Computed values

BaSnO₃ perovskite ((001) film at -2% biaxial strain, space group I4/mcm, pseudocubic axes a ≤ b) was studied in PBEsol on r2SCAN+rVV10 geometries (remark: not checked against measurements), where its mean Ba Born charge Z* parallel to a equals 2.80 e, its bb component of the Born effective charge tensor averaged over Ba sites equals 2.80 e, its Born effective charge along c averaged over all Ba ions equals 2.79 e, its mean Sn Born charge Z* parallel to a equals 4.38 e, its bb component of the Born effective charge tensor averaged over Sn sites equals 4.38 e and its Born effective charge along c averaged over all Sn ions equals 4.46 e. perovskite BaTiO3 ((110) film at +2% biaxial strain, space group Cm, pseudocubic axes a ≤ b) was studied in PBEsol on r2SCAN+rVV10 geometries (remark: not checked against measurements), where its mean Ba Born charge Z* parallel to a equals 2.78 e, its bb component of the Born effective charge tensor averaged over Ba sites equals 2.78 e, its Born effective charge along c averaged over all Ba ions equals 2.82 e, its mean Ti Born charge Z* parallel to a equals 5.93 e, its bb component of the Born effective charge tensor averaged over Ti sites equals 5.93 e and its Born effective charge along c averaged over all Ti ions equals 5.52 e. Ruddlesden-Popper-type Ba₃Zr₂O₇ ((001) film at +2% biaxial strain, space group Cmcm, the ideal Ruddlesden-Popper cell's axes a ≤ b) was studied in PBEsol on r2SCAN+rVV10 geometries (remark: not checked against measurements), where its mean Ba Born charge Z* parallel to a equals 2.58 e, its bb component of the Born effective charge tensor averaged over Ba sites equals 2.58 e, its Born effective charge along c averaged over all Ba ions equals 2.95 e, its mean Zr Born charge Z* parallel to a equals 5.84 e, its bb component of the Born effective charge tensor averaged over Zr sites equals 5.84 e and its Born effective charge along c averaged over all Zr ions equals 5.71 e. Within PBEsol on r2SCAN+rVV10 geometries, the 8-formula-unit perovskite BaTiO₃ cell containing 1 N and 1 F in place of O atoms (lowest arrangement found, stress-free, space group Cm, pseudocubic axes a ≤ b ≤ c) (remark: not checked against measurements) is found to have a mean Ba Born charge Z* parallel to a of 2.75 e, a bb component of the Born effective charge tensor averaged over Ba sites of 2.75 e, a Born effective charge along c averaged over all Ba ions of 2.86 e, a mean Ti Born charge Z* parallel to a of 6.52 e, a bb component of the Born effective charge tensor averaged over Ti sites of 6.52 e and a Born effective charge along c averaged over all Ti ions of 5.53 e. Within PBEsol on r2SCAN+rVV10 geometries, perovskite-phase BaTiO₃ with Hf occupying 2 of the Ti sites in 8 formula units (one quasi-random cell, stress-free, space group Cm, pseudocubic axes a ≤ b ≤ c) (remark: not checked against measurements) is found to have a mean Ba Born charge Z* parallel to a of 2.77 e, a bb component of the Born effective charge tensor averaged over Ba sites of 2.77 e, a Born effective charge along c averaged over all Ba ions of 2.83 e, a mean Hf Born charge Z* parallel to a of 6.60 e, a bb component of the Born effective charge tensor averaged over Hf sites of 6.60 e and a Born effective charge along c averaged over all Hf ions of 5.97 e. Within PBEsol on r2SCAN+rVV10 geometries, Ruddlesden-Popper Ba2HfO4 ((001) film at -2% biaxial strain, space group I4/mmm, the ideal Ruddlesden-Popper cell's axes a ≤ b) (remark: not checked against measurements) is found to have a mean Ba Born charge Z* parallel to a of 2.62 e, a bb component of the Born effective charge tensor averaged over Ba sites of 2.62 e, a Born effective charge along c averaged over all Ba ions of 2.92 e, a mean Hf Born charge Z* parallel to a of 5.84 e, a bb component of the Born effective charge tensor averaged over Hf sites of 5.84 e and a Born effective charge along c averaged over all Hf ions of 4.89 e. perovskite SrTiO3 with 1 Ba for Sr in 4 formula units ((111) film at 0% biaxial strain, space group Pm, pseudocubic axes a ≤ b ≤ c) was studied in PBEsol on r2SCAN+rVV10 geometries (remark: not checked against measurements; for one orientation of the dopants), where its mean Ba Born charge Z* parallel to a equals 2.73 e, its bb component of the Born effective charge tensor averaged over Ba sites equals 2.76 e, its Born effective charge along c averaged over all Ba ions equals 2.76 e, its mean Sr Born charge Z* parallel to a equals 2.57 e, its bb component of the Born effective charge tensor averaged over Sr sites equals 2.57 e and its Born effective charge along c averaged over all Sr ions equals 2.57 e. Within PBEsol on r2SCAN+rVV10 geometries, perovskite-phase BaTiO₃ with Zr occupying 2 of the Ti sites in 8 formula units (one quasi-random cell, stress-free, space group Cm, pseudocubic axes a ≤ b ≤ c) (remark: not checked against measurements) is found to have a mean Ba Born charge Z* parallel to a of 2.76 e, a bb component of the Born effective charge tensor averaged over Ba sites of 2.76 e, a Born effective charge along c averaged over all Ba ions of 2.83 e, a mean Zr Born charge Z* parallel to a of 6.67 e, a bb component of the Born effective charge tensor averaged over Zr sites of 6.67 e and a Born effective charge along c averaged over all Zr ions of 6.26 e. Within PBEsol on r2SCAN+rVV10 geometries, perovskite-phase SrHfO₃ with Ba occupying 2 of the Sr sites in 8 formula units (one quasi-random cell, stress-free, space group P21/m, pseudocubic axes a ≤ b ≤ c) (remark: not checked against measurements) is found to have a mean Ba Born charge Z* parallel to a of 2.67 e, a bb component of the Born effective charge tensor averaged over Ba sites of 2.74 e, a Born effective charge along c averaged over all Ba ions of 2.62 e, a mean Sr Born charge Z* parallel to a of 2.49 e, a bb component of the Born effective charge tensor averaged over Sr sites of 2.50 e and a Born effective charge along c averaged over all Sr ions of 2.65 e. Within PBEsol on r2SCAN+rVV10 geometries, perovskite-phase SrTiO₃ with Ba occupying 3 of the Sr sites in 4 formula units (lowest arrangement found, (110) film at +2% biaxial strain, space group Pm, pseudocubic axes a ≤ b) (remark: not checked against measurements; for one orientation of the dopants) is found to have a mean Ba Born charge Z* parallel to a of 2.77 e, a bb component of the Born effective charge tensor averaged over Ba sites of 2.77 e, a Born effective charge along c averaged over all Ba ions of 2.80 e, a mean Sr Born charge Z* parallel to a of 2.60 e, a bb component of the Born effective charge tensor averaged over Sr sites of 2.60 e and a Born effective charge along c averaged over all Sr ions of 2.63 e. Within PBEsol on r2SCAN+rVV10 geometries, BaZrO₃ perovskite ((110) film at -2% biaxial strain, space group Imma, pseudocubic axes a ≤ b) (remark: not checked against measurements) is found to have a mean Ba Born charge Z* parallel to a of 2.76 e, a bb component of the Born effective charge tensor averaged over Ba sites of 2.76 e, a Born effective charge along c averaged over all Ba ions of 2.71 e, a mean Zr Born charge Z* parallel to a of 6.06 e, a bb component of the Born effective charge tensor averaged over Zr sites of 6.06 e and a Born effective charge along c averaged over all Zr ions of 6.19 e. perovskite-phase BaTiO₃ with Hf occupying 5 of the Ti sites in 8 formula units (one quasi-random cell, stress-free, space group Amm2, pseudocubic axes a ≤ b ≤ c) was studied in PBEsol on r2SCAN+rVV10 geometries (remark: not checked against measurements), where its mean Ba Born charge Z* parallel to a equals 2.75 e, its bb component of the Born effective charge tensor averaged over Ba sites equals 2.78 e, its Born effective charge along c averaged over all Ba ions equals 2.78 e, its mean Ti Born charge Z* parallel to a equals 5.98 e, its bb component of the Born effective charge tensor averaged over Ti sites equals 5.51 e and its Born effective charge along c averaged over all Ti ions equals 5.51 e.